Computed values

r²SCAN+rVV10 gives a Si atom (in H8NSi3; bonded to 4 H and N) of reacted trisilylamine (split into H8NSi3 (on O and Zn) and H (on Zn)) on hydroxylated wurtzite ZnO(0001), with 5.6 bridging OH per nm² (coverage 0.92 per nm²) (remark: the slab has an unscreened polarization field; other products may be lower) a shortest Si–H bond length of 1.49 Å, a length of the longest silicon–hydrogen bond of 1.65 Å, an internuclear distance of the silicon-nitrogen bond of 1.82 Å and a height h above the top non-H atom of the adsorbate-free slab of 1.4 Å.

r²SCAN+rVV10 gives a Si atom (bonded to 2 H and N, and to 2 O of the surface) of intact adsorbed SiH3(NMe2) on hydroxylated monoclinic HfO2(-111), with 2.3 terminal OH and 2.3 bridging OH per nm² (coverage 0.76 per nm²) a shortest Si–H bond length of 1.51 Å, a length of the longest silicon–hydrogen bond of 1.59 Å, an internuclear distance of the silicon-nitrogen bond of 1.86 Å, a shortest Si–O bond length to the surface of 1.80 Å, a max. Si-O bond length (adsorbate-substrate) of 1.82 Å and a height h above the top non-H atom of the adsorbate-free slab of 0.3 Å.